Computed values

We ran PET-OMat-S (machine-learned potential) on MgAgGaTe3 (Cm) and found that its bulk modulus K is 37 GPa.